Computed values

## tetragonal PtCr (space group P4/mmm, #123)
SCAN results
computed bandgap: 0.00 eV

## cubic PbFeBa2O6 (space group Fm-3m, #225)
HSE results
remark: not the ground state
computed bandgap: 0.00 eV

## paramontroseite VO2, (010)-plane biaxial strain: -1.6%
r²SCAN results
computed bandgap: 0.00 eV
measured: unstrained VO2 (monoclinic M1, P21/c): optical gap = 0.6 eV (insulating phase)

## orthorhombic AlCd2NS2 (space group Cmc21, #36), lattice fixed to that of Zn2AlNS2
TPSSh results
computed bandgap: 2.82 eV

## tetragonal CO2 (space group P42/mnm, #136), P = 4 GPa
GW (G₀W₀@r2SCAN) results
computed bandgap: 10.51 eV

## triclinic HgSn2Cd2Te5 (space group P-1, #2), P-1-ordered, unlike-pair fraction 56%
vdW-DF2 results
computed bandgap: 0.00 eV

## orthorhombic VTiO4 (space group Pmc21, #26), lattice fixed to that of NbVO4
HSEsol results
remark: doubtful
computed bandgap: 2.46 eV

## Mg2ZrCu (space group I4/mmm)
LAK results
computed bandgap: 0.00 eV

## ZnCd3Te4 (space group Pm-3m)
HSE results
computed bandgap: 0.00 eV

## triclinic C4H9NO2Se (space group P-1, #2)
B3LYP+SOC results
computed bandgap: 5.43 eV

## triclinic AuAl3O6 (space group P-1, #2), P = 6 GPa
GLLB-SC results
computed bandgap: 3.28 eV

## hexagonal Mn2Ge (space group P63/mmc, #194), treated as non-magnetic
PBEsol+SOC results
computed bandgap: 0.00 eV

## tetragonal Pb3PdBa (space group I4mm, #107)
GGA-PBEsol results
computed bandgap: 0.00 eV

## monoclinic CBr3F3Ge (space group C2/m, #12)
rVV10 results
computed bandgap: 2.80 eV

## orthorhombic V2MgO5 (space group Cmcm, #63), uniaxial [001] strain of -2.4%
vdW-DF-cx results
computed bandgap: 0.60 eV

## trigonal Pb5Se4Te (space group P3m1, #156)
HSE results
computed bandgap: 1.20 eV